[DFT (PBEsol)] beta′-MoO3 [P21/c], Te substituting for Mo (site 1 of 2), 1 in 8: substitution energy E_sub = 4.75 eV
[WC] BiPd₉Nb₂ [P4/mmm], tantalum replacing niobium, site fraction 1/4 (remark: doubtful: it includes the strain energy of another functional's geometry): substitution energy E_sub = -0.25 eV
[SevenNet-l3i5 (machine-learned potential)] WSi₄C₅ [P3m1], gallium replacing silicon (site 2 of 4), site fraction 1/16: substitution energy E_sub = 1.82 eV
[HSE06 hybrid DFT] full-Heusler Ga₂RhLi, palladium replacing rhodium, site fraction 1/8: substitution energy E_sub = 0.14 eV
[MACE-MPA-0 (machine-learned potential)] zirconium triselenide (ZrSe₃) [P2₁/m], titanium replacing selenium (site 3 of 3), site fraction 1/24 (remark: doubtful: it includes the strain energy of another functional's geometry): substitution energy E_sub = 2.14 eV
[vdW-DF3-opt1] Sc₁₀Ge₃Te₃ [P31m], arsenic replacing germanium, site fraction 1/9 (remark: doubtful: it includes the strain energy of another functional's geometry): substitution energy E_sub = -0.62 eV
[LAK] cadmium germanium phosphide chalcopyrite, tellurium replacing phosphorus, site fraction 1/16 (remark: doubtful: it includes the strain energy of another functional's geometry): substitution energy E_sub = 1.26 eV
[PET-OMat-S (machine-learned potential)] Ir₃RuSi₂ [Pmc2₁], platinum replacing iridium (next to 6 Ir, 2 Ru and 5 Si), site fraction 1/12: substitution energy E_sub = 0.01 eV
[HSE06 hybrid DFT] WAl₂O₆ [P4₂/mnm], molybdenum replacing tungsten, site fraction 1/4 (remark: doubtful: it includes the strain energy of another functional's geometry): substitution energy E_sub = 1.16 eV
[r2SCAN+rVV10] ZnAgYLa [F4̄3m], gold replacing silver, site fraction 1/8 (remark: doubtful: it includes the strain energy of another functional's geometry): substitution energy E_sub = -1.16 eV
[r2SCAN+D3(BJ)-ATM] ZnHgSeTe [P4̄m2], gallium replacing zinc (next to 4 Se), site fraction 1/8: substitution energy E_sub = 1.00 eV
[HSE06 hybrid DFT] Ta2CrRu [Fm-3m], Cu substituting for Ru, 1 in 8: substitution energy E_sub = 2.09 eV
[HSE06 hybrid DFT] double perovskite Sr2AlTaO6 [Fm-3m], Sb substituting for Al, 1 in 4 (remark: doubtful: it includes the strain energy of another functional's geometry): substitution energy E_sub = 8.06 eV
[HSE06 hybrid DFT] InSc₄YN₆ [Pm], zirconium replacing scandium (site 2 of 4), site fraction 1/16 (remark: doubtful: it includes the strain energy of another functional's geometry): substitution energy E_sub = 0.32 eV
[r2SCAN+rVV10] Sb₄Te₃ [R3̄m], manganese replacing antimony (6-fold site), site fraction 1/28: substitution energy E_sub = -0.98 eV
[r2SCAN meta-GGA] ZnHg₂Cd₂S₅ [F222], gallium replacing mercury, site fraction 1/6: substitution energy E_sub = -0.43 eV